DFT results

Crystal & Space group & Case & Theory & Remark & Result \\
\hline
BiTaO4 & P-1 & Mo substituting for Bi (site 2 of 2), 1 in 4 & GGA-PBEsol & - & ⟨d⟩ from the doped site to its 7 NNs 2.239 angstrom; change in average atomic volume -4.070 % \\
monoclinic Bi$_2$Se$_3$O$_{10}$ & C2/c, monoclinic & P$_{\mathrm{Bi}}$ center, 1-in-4 replacement & HSE & doubtful: the result may have an error that comes from the set-up or the analysis & ⟨d⟩ from the doped site to its 7 NNs 2.464 angstrom \\
ε-FeSi-type NiSi & - & Pb$_{\mathrm{Ni}}$ center, with 6.25% lead & r²SCAN & - & ⟨d⟩ from the doped site to its 7 NNs 2.879 angstrom; change in average atomic volume 10.45 % \\
orthorhombic CaPd$_3$Si$_2$ & Imm2, orthorhombic & As$_{\mathrm{Si}}$ center (site 2 of 2), 1-in-12 replacement & GGA-PBEsol & doubtful: the result may have an error that comes from the set-up or the analysis & ⟨d⟩ from the doped site to its 7 NNs 2.634 angstrom \\
Bi6TeO12 & R-3 & Ge substituting for Bi, 16.7% Ge & HSE & doubtful: the cells may differ in a second way, such as a distortion that only some of them made, so their differences needn't come from the stated change & ⟨d⟩ from the doped site to its 7 NNs 2.599 angstrom \\
BiNbO4 & P-1 & Pt substituting for Bi (7-fold site), 12.5% Pt & HSE & doubtful: the result may have an error that comes from the set-up or the analysis & ⟨d⟩ from the doped site to its 7 NNs 2.438 angstrom \\
tetragonal V$_5$Se$_4$ & I4/m, tetragonal & Pb$_{\mathrm{V}}$ center (7-fold site), 1-in-15 replacement & GGA-PBEsol & - & ⟨d⟩ from the doped site to its 7 NNs 3.064 angstrom; change in average atomic volume 28.88 % \\
rhombohedral Mg$_3$Ag$_2$Al$_7$ & R-3m, rhombohedral & Si$_{\mathrm{Al}}$ center (7-fold site), 1-in-28 replacement & r²SCAN & - & ⟨d⟩ from the doped site to its 7 NNs 2.680 angstrom \\
CaAu2Zn2Ga2 & R-3m & Ag substituting for Au, 25% Ag & r²SCAN & - & ⟨d⟩ from the doped site to its 7 NNs 2.647 angstrom \\
Ba2In2O5 & C2/m & K substituting for Ba, 12.5% K & HSE & doubtful: the result may have an error that comes from the set-up or the analysis & ⟨d⟩ from the doped site to its 7 NNs 2.970 angstrom \\
orthorhombic Sr$_2$CuO$_3$ & Immm, orthorhombic & vanadium substitutional on Sr, 1-in-10 replacement & r²SCAN & - & ⟨d⟩ from the doped site to its 7 NNs 2.293 angstrom; change in average atomic volume 2.742 % \\
hexagonal La$_3$HfBi$_5$ & P6$_3$/mcm, hexagonal & Pb$_{\mathrm{Bi}}$ center (7-fold site), with 10% lead & r²SCAN & - & ⟨d⟩ from the doped site to its 7 NNs 3.314 angstrom; change in average atomic volume -0.426 % \\
Y2C3N6 & C2/m & Mn substituting for Y, 1 in 6 & r²SCAN & doubtful: the result may have an error that comes from the set-up or the analysis & ⟨d⟩ from the doped site to its 7 NNs 2.292 angstrom \\